Computed values

We ran LAK ΔSCF on r2SCAN geometries on amorphous InGaZnO_x (In/Ga/Zn molar ratio 1/3/2) (free of defects) (remark: such values missed their lab check; a learned potential made the glass) and found that its change in the mean binding-energy difference O 1s less Ga 2p (relative to crystalline β-Ga2O3, mean over 6 quenched samples) is -0.17 eV, its change in the mean binding-energy difference O 1s less Ga 2p (relative to crystalline β-Ga2O3, lowest of 6 quenched samples) is -0.27 eV, its change in the mean binding-energy difference O 1s less Ga 2p (relative to crystalline β-Ga2O3, highest of 6 quenched samples) is -0.06 eV, its between-sample variability (1 s.d.) of the shift in the mean O 1s binding energy referenced to Ga 2p, for 6 quenched samples is 0.08 eV, its change in the mean binding-energy difference O 1s less In 3d (relative to crystalline In2O3, mean over 6 quenched samples) is 0.24 eV and its change in the mean binding-energy difference O 1s less In 3d (relative to crystalline In2O3, lowest of 6 quenched samples) is 0.04 eV.

We ran HSE06-D3(BJ)//r2SCAN+rVV10 with a CCSD(T) cluster correction on the reaction AsH2* + H* → AsH* + H2(g) (elimination from an adsorbed fragment; the group's H leaves with the other site's H, and its As atom bonds to that site) at two neighbouring atoms of a step's edge (Si-AsH2 and Si-H) on otherwise H-covered Si(001)-2×1 with unrebonded SB steps (4.73 nm² cell) (remark: not checked against measurements) and found that its overall reaction energy, products separated is 0.95 eV, its ΔEr to the adsorbed product state, prior to desorption is 0.89 eV and its E_des of the gaseous product is 0.07 eV.